r²SCAN predicts that Cr2(CN2)3 (R-3c) has a crystallographic density Dx of 3.05 g/cm^3, a decomposition energy (negative if stable) of 51 meV per atom and an atomization energy per atom of 5.59 eV/atom. r²SCAN predicts that Rh2In2Sn (P2_1/m) has a crystallographic density Dx of 9.61 g/cm^3, a decomposition energy (negative if stable) of 14 meV per atom, an atomization energy per atom of 4.26 eV/atom and a density of states at the Fermi level of 0.41 per eV per atom. r2SCAN+rVV10 gives RbAl4Sb3Te2 (P-4m2) a crystallographic density Dx of 4.32 g/cm^3, a decomposition energy (negative if stable) of 25 meV per atom and an atomization energy per atom of 3.42 eV/atom. r2SCAN+rVV10 gives CdAl2SnAs4 (I-4) a crystallographic density Dx of 4.84 g/cm^3, a decomposition energy (negative if stable) of 13 meV per atom and an atomization energy per atom of 3.45 eV/atom. r2SCAN+rVV10 gives Co3Zn2Ga3 (C2/m) a crystallographic density Dx of 8.82 g/cm^3, a decomposition energy (negative if stable) of 116 meV per atom, an atomization energy per atom of 3.48 eV/atom and a density of states at the Fermi level of 0.37 per eV per atom. r²SCAN predicts that ScCo2P2 (I4/mmm) has a crystallographic density Dx of 5.89 g/cm^3, a decomposition energy (negative if stable) of 9 meV per atom, an atomization energy per atom of 5.03 eV/atom and a density of states at the Fermi level of 0.33 per eV per atom. r2SCAN+rVV10 gives CsCuSnS3 (I-4m2) a crystallographic density Dx of 4.46 g/cm^3, a decomposition energy (negative if stable) of 25 meV per atom and an atomization energy per atom of 3.70 eV/atom. r²SCAN predicts that spinel CoCr2O4 has a crystallographic density Dx of 5.24 g/cm^3, a decomposition energy (negative if stable) of -42 meV per atom and an atomization energy per atom of 5.42 eV/atom. Experiment gives it a density of 5.14 g/cm³ (298 K). r²SCAN gives La2Mo3O12 (P-42_1m) a crystallographic density Dx of 3.90 g/cm^3, a decomposition energy (negative if stable) of 16 meV per atom and an atomization energy per atom of 6.18 eV/atom. As measured, La2Mo3O12 (C2/c) has a density of 4.77 g/cm³ (given as specific gravity). r²SCAN gives Zr6ON6 (R3m) a crystallographic density Dx of 6.86 g/cm^3, a decomposition energy (negative if stable) of 84 meV per atom, an atomization energy per atom of 7.10 eV/atom and a density of states at the Fermi level of 0.23 per eV per atom. r2SCANh predicts that PbCu15Zn8GaSn7S32 (P1) has a crystallographic density Dx of 4.66 g/cm^3 and a decomposition energy (negative if stable) of 27 meV per atom. r²SCAN gives CaTi3SiN2 (P4/nmm) a crystallographic density Dx of 3.87 g/cm^3, a decomposition energy (negative if stable) of 52 meV per atom, an atomization energy per atom of 5.70 eV/atom and a density of states at the Fermi level of 0.57 per eV per atom. r2SCAN+rVV10 predicts that Na4Mg2Sn6B9N9Se10S6 (P-6m2) has a crystallographic density Dx of 3.88 g/cm^3, a decomposition energy (negative if stable) of 43 meV per atom and an atomization energy per atom of 4.83 eV/atom. r²SCAN predicts that Ca2Cd15Al2Si6O32 (P-1) has a crystallographic density Dx of 5.30 g/cm^3, a decomposition energy (negative if stable) of 65 meV per atom and an atomization energy per atom of 4.70 eV/atom. r²SCAN predicts that WNi10Cu6Al (Pmm2) has a crystallographic density Dx of 9.75 g/cm^3, a decomposition energy (negative if stable) of 62 meV per atom, an atomization energy per atom of 4.58 eV/atom and a density of states at the Fermi level of 0.67 per eV per atom. r2SCAN+rVV10 predicts that CsScPt3 (P-3m1) has a crystallographic density Dx of 8.10 g/cm^3, a decomposition energy (negative if stable) of 214 meV per atom, an atomization energy per atom of 5.35 eV/atom and a density of states at the Fermi level of 0.55 per eV per atom.